First-principles data

AlI3 adsorbed on Al/Co-terminated CoAl(110) precovered with 6.6 Cl per nm², 0.91 nm² cell by rev-vdW-DF2 (remark: this method missed its lab check on clean surfaces; the layer rearranges into a higher form than its reference, and a lower one may exist) -> adsorption energy E<sub>ads</sub> (negative = bound) -1.58 eV
α-quartz silica, S incorporated on the O sublattice paired with B incorporated on the Si sublattice (SO–BSi), charge 0, spin 1/2, about C1 symmetry, nucleus: B with 3 O at 1.37 Å, part of the defect, 2.52 Å from the atom with the most spin by DD-PBE0 on HSE06 geometries -> isotropic hyperfine parameter a for ¹¹B -0.78 MHz, ¹¹B anisotropic hyperfine constant b (A∥ = a + 2b) 0.84 MHz, C<sub>Q</sub>(¹¹B) 3.43 MHz, site spin magnetisation (Voronoi-cell integration) -0.003 electrons
2H-aluminum nitride, Hf incorporated on the Al sublattice paired with B incorporated on the Al sublattice (HfAl–BAl), charge 0, spin 1/2, about C1 symmetry, nucleus: Hf with 5 N at 2.06 to 2.82 Å, part of the defect and with the most spin by HSE06 hybrid DFT (remark: hardly checked against measurements for such a metal; the orbital term is left out, and may be large; the isotropic part lacks core polarization) -> smallest-magnitude principal value of the ¹⁷⁷Hf hyperfine tensor 45.3 MHz, ¹⁷⁷Hf HFC principal value A<sub>ii</sub> (second largest in magnitude) 47.0 MHz, ¹⁷⁷Hf principal hyperfine coupling constant (largest in magnitude) 80.1 MHz
clean NiAl(110), ordered monolayer of the carboxylic acid C11H5F17O2 (R-COOH → RCOO* + ½ H2, R = 1H,1H,2H,2H-perfluorodecyl) by optB88-vdW on rev-vdW-DF2 geometries (remark: this kind of calculation missed its lab check) -> surface density that minimises the energy per adsorbed molecule (2.47, 2.89 and 3.46 compared) 2.89 molecules/nm²
Si<sub>2</sub>H<sub>6</sub>(ad) → SiH<sub>3</sub>SiH<sub>2</sub>(ad) + H(ad) on Co/Si-terminated CoSi(100) precovered with PF<sub>3</sub> at 4.3 × 10¹⁴ cm⁻², cell cross-section 1.17 nm^2 by harmonic transition-state theory on rev-vdW-DF2 (remark: this method missed its lab check on clean surfaces' barriers) -> base-10 logarithm of the forward reaction rate constant in s⁻¹ at 200 °C 11.6, base-10 logarithm of the forward reaction rate constant in s⁻¹ at 300 °C 11.8, base-10 logarithm of the forward reaction rate constant in s⁻¹ at 400 °C 11.9, log10 k<sub>b</sub> (s⁻¹ per site, unit coverages) at 300 °C 12.3, log10 γ (reaction probability per gas-phase collision with the surface, no blocking by the layer, 300 °C) 0.0
unsupported 8-cation-layer ZrO<sub>2</sub> (100) slab cleaved from the tetragonal P42/nmc phase, orientation given for a 3.6 × 3.6 × 5.2 Å bulk cell, each surface carrying 3 adsorbed H<sub>2</sub>O per 37 Å² by one-shot HSE06 on r2SCAN+rVV10 orbitals and geometries (remark: not checked against measurements; it may have no barrier to the lower form; only metastable) -> energy with respect to the bulk monoclinic (P21/c) phase and isolated H<sub>2</sub>O at 0 K 58.5 meV per cation
amorphous Si<sub>2</sub>N<sub>2</sub>O with NH<sub>2</sub>, OH and NH surface densities of 1.7, 3.4 and 3.4 nm⁻², respectively, etch step (*NH)2(*O)SiF + HCl(g) → (*NH)2SiClF + *OH (HCl breaking the Si-O back bond), Si site with initial bond lengths Si–F 1.59 Å, Si–O 1.64 Å, Si–N 1.69 and 1.71 Å, 1.64 Å bond cleaved, 1.18 nm² cell by r2SCAN+rVV10 (remark: its edge-sharing tetrahedra may be unusually reactive; one patch of a glass that a learned potential made; one site of one small amorphous model; the surface is metastable, as it has a lower form) -> product Si-Cl bond length (new bond) 2.04 Å, product O-H bond length (new bond) 0.97 Å
Ge(111) covered by 1 ML H (one per top Ge atom), etch step I(g) → I (on its neighbour Ge), with the surface's Ge-Ge (the named bond) parted, which frees GeI3 (the first reaction of I• near the Ge-Ge back bond of (*Ge)GeI3), 1.25 nm^2 surface supercell by transition-state theory on r2SCAN+rVV10 (remark: this method missed its lab check on barriers; a barrierless path may exist; a lower path may exist; another bond may react more easily; semilocal DFT tends to lower or remove radicals' barriers) -> log10 of the surface reaction rate constant in s⁻¹ at 25 °C, from the adsorbed state 0.0, log10 of the surface reaction rate constant in s⁻¹ at 250 °C, from the adsorbed state 5.4, log10 of the surface reaction rate constant in s⁻¹ at 600 °C, from the adsorbed state 8.3
V_O + H near the interface of a-HfO<sub>2</sub> on a-In<sub>2</sub>O<sub>3</sub>, within non-crystalline HfO<sub>2</sub>, 2.0 Å from interface no. 1 by HSE06 hybrid DFT (remark: one site in one model; includes a wider rearrangement of the stack; a lower structure may be missing; the passivant doesn't stay bonded at the defect; not checked against measurements) -> ΔE of the passivation reaction with H<sub>2</sub> molecules as reference, E<sub>F</sub> = midgap of a-In<sub>2</sub>O<sub>3</sub> (ΔE < 0 exothermic) -2.19 eV
B1 CaO with 8 substitutional Ba on the Ca sublattice per 16-formula-unit supercell, single stress-free SQS cell, P1, axes a<sub>pc</sub> ≤ b<sub>pc</sub> ≤ c<sub>pc</sub> by DFT (PBEsol) (remark: the same calculation in r2SCAN+rVV10 missed its lab check) -> soft-mode wavenumber along a 144 cm^-1, wavenumber of the soft transverse optical phonon polarised along b 151 cm^-1, ω<sub>soft</sub> (E ∥ c) 166 cm^-1, fraction of the a-axis ionic permittivity due to the soft mode 0.10, b-axis soft-mode contribution normalized to the b-axis ionic dielectric constant 0.13, fraction of the c-axis ionic permittivity due to the soft mode 0.13
diamond cubic Si in Fd-3m, N on Si's site next to interstitial Ni, net spin 0 μB at charge +1 and 1 μB at charge 0, in a metastable form at charge 0 by DD-r2SCAN (remark: such values missed their lab check) -> emission bandwidth at 0 K for electron capture by a center of charge +1 0.10 eV
amorphous InZnO_x (In/Zn = 2/1), Zn atom (bonded to 4 O; 2.43 Å from the defect) at an O vacancy holding two H (charge +2; as one H on metal and a hydroxyl; the missing O was bonded to 4 In; nearest metals In at 2.1 Å, In at 2.3 Å, In at 2.3 Å, In at 2.7 Å and Zn at 3.7 Å) by LAK on r2SCAN geometries (remark: such values missed their lab check; a learned potential made the glass) -> QCC C_Q for Zn-67 -17.2 MHz
Ga on Si's site near the interface of SiO2 on the polar faces of GaN, 2.0 Å into the amorphous SiO2 from interface 1, the Ga face, (0001), of GaN against SiO2, at a site bonded to 4 O by HSE06 hybrid DFT (remark: one site in one model; this method missed its lab check) -> E<sub>t</sub> − E<sub>v</sub> (0/-1), GaN 0.95 eV, E<sub>CBM</sub>(GaN) − ε(0/-1) 2.26 eV, 0/-1 CTL referenced to the VBM of amorphous SiO<sub>2</sub> 2.00 eV, depth of the (0/-1) defect level below the conduction band edge of amorphous SiO<sub>2</sub> 5.47 eV
hydroxylated monoclinic-phase HfO<sub>2</sub>(-111) at 2.3 terminal plus 2.3 bridging OH per nm², reaction O-H* + SnCl4 → O-SnCl3* + HCl (first ligand exchange), slab area 1.31 nm² per cell by RPBE//r2SCAN+rVV10 (remark: r2SCAN+rVV10 missed its lab check on barriers; a lower path may exist) -> forward barrier from the adsorbed state 1.06 eV, E<sub>TS</sub> relative to the separated reactants 1.14 eV, reverse activation energy from an intermediate 1.10 eV, overall kinetic barrier (largest E<sub>later</sub> − E<sub>earlier</sub> over all pairs of states, counting desorption) 1.14 eV
an adlayer of C2H5 on Al-terminated D023-ZrAl3(110), 1.47 nm² cell by rev-vdW-DF2 (remark: not checked against measurements; the surface itself rearranges; at best metastable in rev-vdW-DF2; may be far too high, as forms that rebuild the surface were set aside) -> E<sub>form</sub> per adsorbate (mean, 8.8 nm⁻², reference states CH<sub>4</sub>(g), H<sub>2</sub>(g)) 1.60 eV, E<sub>form</sub> per adsorbate (mean, 10.2 nm⁻², reference states CH<sub>4</sub>(g), H<sub>2</sub>(g)) 1.86 eV
amorphous Ga2O3, reaction Ga-O + HCl → Ga-Cl + H-O of one molecule with one Ga-O bond, at one 2.03 Å bond picked for a low transition state, with the attacked Ga bonded to 5 O, and the leaving O to 4 Ga at angles of 92°, 94° and 138° to the bond, in the product by r2SCAN+rVV10 (remark: a learned potential made the glass; other bonds change too; the molecule splits at another bond first) -> distance between the attacked Ga and the leaving O 2.93 Å, distance from the molecule-derived Cl to the attacked Ga site 2.40 Å, d(Cl_molecule–H_transferred) 2.93 Å, leaving O–transferred H separation 0.99 Å